{"formula": "interstitial C near the interface of Al2O3 on 4H-SiC(0001)", "case": "4.4 Å into the amorphous Al2O3 from interface 2, the C face, (000-1), of 4H-SiC against Al2O3, bonded to 1 Al + 2 O at charge +2, bonded to 3 Al + 1 O at charge -2", "xc": "TASK", "remark": "one site in one model; includes a wider rearrangement of the stack; the defect moves or rebonds away from this site; the same calculation in HSE06 missed its lab check", "effective correlation energy U (charge -1) [eV]": 0.69}
{"formula": "the reaction chd* → cyclo[CH2CHCHCHCHCH]* + H* on Mo(110) precovered with 5.3 I per nm²", "case": "1.12 nm² cell, chd: 1,3-cyclohexadiene", "xc": "r²SCAN+rVV10//rev-vdW-DF2", "remark": "the same calculation in rev-vdW-DF2 missed its lab check on clean surfaces' barriers; the layer rearranges into a higher form than its reference, and a lower one may exist", "activation barrier from the adsorbed reactant [eV]": 0.24, "energy of the transition state less that on the clean surface, both relative to the gas [eV]": 2.36}
{"formula": "GaP", "case": "Cl-on-P substitution (Cl_P), net spin 0 μB at charge +2 and 1 μB at charge +1", "xc": "hybrid DFT (HSE06)", "remark": "one charge is never the lowest (negative U); such values missed their lab check", "emission width at 0 K (electron capture at charge +2) [eV]": 0.10, "emission width at 0 K (hole capture at charge +1) [eV]": 0.11}
{"formula": "amorphous multicomponent oxide with In, Ga and Zn cations in a mole ratio of 3:1:1", "case": "O atom (bonded to 3 In and 1 Zn at 2.16 to 2.27 Å), defect-free, quenched sample 7", "xc": "r²SCAN with semicore states", "remark": "such values missed their lab check; a learned potential made the glass", "quadrupole coupling C_Q of ¹⁷O [MHz]": 2.14}
{"formula": "ZnInGaO₄", "sg": "R3m", "case": "Na-on-In substitution (Na_In), ordered model, charge -2, no free-carrier scattering, 1e20 defects/cm³, 300 K, relaxation-time approximation", "xc": "r²SCAN + T-matrix and Boltzmann transport", "remark": "this method missed its lab check on dopants that give free carriers; the defect's scattering is probably a little low; the change in the bonds probably reaches beyond the atoms calculated; the real, disordered material conducts heat much less well", "phonon mean free path (below which 50% of the heat is carried) [nm]": 190}
{"formula": "H-passivated Ge(111) surface with one H bonded to each top-layer Ge", "case": "band of the skeletal bend at Mo bonded to Cl, Ge and two O (one mode per cell) at the reacting site after the step Ge-H* + MoO2Cl2 → Ge-MoO2Cl* + HCl, 1.2 nm² cell", "xc": "r²SCAN+rVV10", "remark": "the product may have lower forms", "harmonic wavenumber [cm-1]": 328, "harmonic wavenumber with D in place of H [cm-1]": 328}
{"formula": "Zn/Ge co-substituted AlN in the layered hexagonal phase, kept flat, with cation-site fractions of 8.33% and 8.33%, respectively", "case": "stress-free, one quasi-random Al40Zn4Ge4N48 cell", "xc": "HSE06 on r²SCAN+rVV10 geometries", "remark": "not checked against measurements", "highest filled level relative to the wurtzite phase's (aligned at the anions) [eV]": 0.61, "lowest empty level relative to the wurtzite phase's (aligned at the anions) [eV]": 0.13}
{"formula": "a shorted capacitor of polar (Pca21) Hf0.5Zr0.5O2 (001) between Mo(110) electrodes", "case": "8 cation planes thick, ordered alloy, bcc Mo strained to fit the film, abrupt single-domain model, polarization counted from cubic fluorite, with Hf in place of all the outermost cations at its top interface, polarized away from the top interface", "xc": "r²SCAN+rVV10", "remark": "the same calculation in HSE06 missed its lab check", "electron barrier (interface that the polarization points away from) [eV]": 1.54, "electron barrier (interface that the polarization points toward) [eV]": 1.62, "hole barrier (interface that the polarization points away from) [eV]": 3.06, "hole barrier (interface that the polarization points toward) [eV]": 2.98}
{"formula": "amorphous multicomponent oxide with In, Ga and Zn cations in a mole ratio of 2:1:2", "case": "O atom (neighbours Zn at 1.91 Å (which has 4 O), Ga at 1.94 Å (5 O), Ga at 1.97 Å (5 O), Zn at 2.25 Å (5 O)), defect-free, quenched sample 6, 1 eV broadening, energy scale calibrated to ZnO's measured peak", "xc": "r²SCAN with half a core hole", "remark": "such values missed their lab check; a learned potential made the glass", "onset of the O K-edge absorption (where the cross-section reaches 0.25 Mb) [eV]": 532.55, "centroid of the O K-edge absorption (over 528 to 548 eV) [eV]": 539.51, "peak energy of the O K-edge absorption (1st of 2 peaks) [eV]": 534.3, "peak energy of the O K-edge absorption (2nd of 2 peaks) [eV]": 541.8}
{"formula": "HfB2", "sg": "P6/mmm", "case": "N migration by the interstitial mechanism, in the fastest direction, within the (001) plane, under 1 bar of N2, as if the solution stayed dilute and no compound formed", "xc": "r²SCAN + harmonic transition-state theory", "remark": "not checked against measurements; a lower path may have been missed", "log10 of the permeability in atoms/(m s) (100 °C)": -49.0, "log10 of the permeability in atoms/(m s) (400 °C)": -19.4, "log10 of the permeability in atoms/(m s) (800 °C)": -5.5}
{"formula": "clean AlN(101̄0) surface", "case": "surface Al atom (bonded to 3 N, and to Cl of the adsorbate; 0.1 Å below the adsorbate-free surface's top heavy atom) beside intact adsorbed Cl2, coverage 1.08 per nm²", "xc": "HSE06 ΔSCF on r²SCAN+rVV10 geometries", "remark": "its lab check passed, but had no case like this; its calibration, in a metal, may not carry over; at best metastable, as a reacted form is lower", "core-level Al 2p3/2 binding energy (from the vacuum level of the adsorbate-free surface, calibrated to one measured line) [eV]": 78.30}
{"formula": "gaseous Si(O)HBr", "case": "name: bromohydridooxosilicon", "xc": "binary-encounter-Bethe (BEB) theory on G0W0 levels//ωB97X-D3(BJ)", "remark": "not checked against measurements", "electron-impact ionization rate coefficient (Maxwellian electrons, kT = 2 eV) [m³/s]": 1.5e-16, "electron-impact ionization rate coefficient (Maxwellian electrons, kT = 3 eV) [m³/s]": 1.5e-15, "electron-impact ionization rate coefficient (Maxwellian electrons, kT = 5 eV) [m³/s]": 1.1e-14, "electron-impact ionization rate coefficient (Maxwellian electrons, kT = 10 eV) [m³/s]": 6.1e-14}